DFT results

crystal & symmetry & case & method & remark & result \\
\hline
Sr$_{3}$PbTe$_{4}$ & P4/mmm, tetragonal & - & DFT-HSE06 & - & volume 37 Å³ per atom \\
wolframite-type NiMoO4 & P2/c & Zr substituting for Ni, 1 in 4 & DFT-PBEsol & not the ground state & computed gap between filled and empty levels 0.000 eV \\
ordered Ga$_{0.5}$Al$_{0.5}$P$_{0.75}$As$_{0.25}$ & Pm, monoclinic & neutral phosphorus-site vacancy (site 3 of 3), 32-site supercell & TM & doubtful & net spin moment of the cell 0.333 μB; largest spin moment on one atom 0.070 μB \\
Ta$_{2}$Cr$_{2}$O$_{11}$ & R$\bar{3}$m, rhombohedral & hydrogen atom occupying an oxygen lattice site (site 3 of 3), 1-in-22 replacement & DFT-r2SCAN & - & net spin moment of the cell 1 μB \\
Pd$_{3}$Te$_{2}$ & R32, rhombohedral & (0001) facet, 5.3 Å thick & HISS & doubtful: it includes the strain energy of another functional's geometry & surface energy 0.9 J/m² \\
TaPt$_{2}$ & I4/mmm, tetragonal & (001) facet, 8.4 Å thick & r2SCAN+SOC & - & work function 5.3 eV \\
KSO$_{4}$ & P$\bar{1}$, triclinic & neutral oxygen-site vacancy (site 1 of 4), 24-site supercell & DFT-r2SCAN & - & mean outward shift of the defect site's first shell of neighbours 0.604 Å; largest shift of a host atom 0.992 Å \\
Fr$_{3}$KBr$_{4}$ & Cmmm, orthorhombic & - & DFT-PBEsol & doubtful & hole mass (harmonic mean over directions) 1.218 m_e \\
YRuAl$_{11}$ & P$\bar{1}$, triclinic & neutral yttrium-on-aluminum antisite defect (next to 10 Al), 26-site supercell & HISS & - & density of states within about 0.4 eV of the Fermi level 0.336 states/eV per atom \\
Ca2AgO6At & R3 & neutral At-on-Ag antisite, 40-atom cell, from the pure elements & r2SCAN+rVV10 & - & formation energy -1.2 eV \\
Sc$_{3}$RhGaAl$_{2}$Sn$_{2}$ & Amm2, orthorhombic & - & PBEsol+DMFT & - & largest lasting moment of a d shell in the paramagnet 0.000 μB; largest instantaneous moment of a d shell 1.162 μB; mass enhancement of the quasiparticles 1.009 \\
ordered CdSiP$_{0.5}$As$_{1.5}$ & C2, monoclinic & - & vdW-DF3-opt2 & - & mean electron effective mass 0.06 electron masses \\
FeCoNi$_{8}$ & P4/m, tetragonal & - & DFT-HSE06 & - & computed band gap 0.0 eV \\
ordered Ga$_{0.4}$Al$_{0.6}$P & I$\bar{4}$m2, tetragonal & neutral gallium-on-aluminum antisite defect (site 2 of 2), 50-site supercell & M11 & - & computed widest gap near the Fermi level 6.997 eV; computed gap between filled and empty levels 6.997 eV \\
VMoSi & P-62m & (10-10) surface, 23.0 Å film & DFT-PBEsol & - & surface energy 2.8 J/m² \\
MgMn$_{2}$Rh$_{3}$ & P4/mmm, tetragonal & (101) facet, 11.4 Å thick & BEEF-vdW & doubtful: it includes the strain energy of another functional's geometry & surface energy 1.9 J/m² \\
La6PtSe5 & C2/m & (010) surface, 6.4 Å film & DFT-r2SCAN & - & surface energy 0.9 J/m² \\
Zr$_{3}$TiN & R$\bar{3}$m, rhombohedral & selenium atom occupying a nitrogen lattice site, 1-in-7 replacement & DFT-r2SCAN & - & density of states within about 0.4 eV of the Fermi level 0.860 states/eV per atom \\
Ag$_{7}$Cu$_{3}$ & P4/mmm, tetragonal & (101) facet, 8.4 Å thick & DFT-r2SCAN & - & surface energy 1.3 J/m² \\
Ba$_{3}$SrTa$_{2}$O$_{9}$ & P$\bar{3}$m1, trigonal & germanium atom occupying a tantalum lattice site, 1-in-4 replacement & DFT-r2SCAN & - & lattice constant a 5.915 Å; lattice constant c 7.528 Å; mean distance from the doped site to its 6 nearest neighbours 1.932 Å; change in volume per atom -2.123 % \\
Hf$_{6}$C$_{3}$N$_{2}$O & C2/m, monoclinic & - & SevenNet-0 (machine-learned potential) & - & formation energy -1.6 eV per atom \\
Heusler Co2MnGa & Fm-3m & Pb substituting for Mn, 1 in 8 & PBEsol+DMFT & - & largest lasting moment of a d shell in the paramagnet 3.396 μB; largest instantaneous moment of a d shell 3.587 μB \\
B$_{3}$P$_{2}$Sb & P3m1, trigonal & neutral phosphorus-site vacancy (site 4 of 4), 48-atom host supercell, chemical potentials taken from the elemental phases & DFT-r2SCAN & doubtful: the cell, or its vacuum, may be too small for this result & formation energy 4.1 eV \\
TaCr$_{2}$ & Fd$\bar{3}$m, cubic & - & optPBE-vdW & - & density of states within about 0.4 eV of the Fermi level 1.095 states/eV per atom \\
Ba$_{2}$PbF$_{6}$ & Immm, orthorhombic & (001) facet, 19.2 Å thick & DFT-HSE06 & - & surface energy 0.4 J/m² \\
Mo$_{3}$S$_{2}$Se$_{3}$Te & Cm, monoclinic & isolated sheet, thickness 1 layer & r2SCAN+D3(BJ) & - & formation energy -0.7 eV per atom \\
L12 Ni3Sn & Pm-3m & Lu substituting for Sn, 1 in 8 & DFT-HSE06 & - & substitution energy -0.4 eV \\
SrAl$_{2}$Te$_{4}$ & I422, tetragonal & (100) facet, 8.2 Å thick & DFT-HSE06 & - & mean distance to the nearest neighbour 2.735 Å; distance between the film's outermost nuclei 7.228 Å; shortest distance between two atoms 2.613 Å \\
ZrTaSeTe$_{3}$ & P3m1, trigonal & neutral tellurium-on-selenium antisite defect, 24-site supercell & r2SCAN+D3(BJ) & - & density of states within about 0.4 eV of the Fermi level 0.412 states/eV per atom \\
FeRh$_{2}$Al$_{3}$ & P4/mmm, tetragonal & - & HISS & - & computed band gap 0.0 eV \\
Fe4CoPd2Ni & P4mm & (110) surface, 3.7 Å film & DFT-r2SCAN & - & work function 4.6 eV \\
Cs2Li3At5 & C2/m & Pb substituting for Li (6-fold site), 1 in 9 & r2SCAN+rVV10 & - & net spin moment of the cell 0.999 μB; largest spin moment on one atom 0.508 μB \\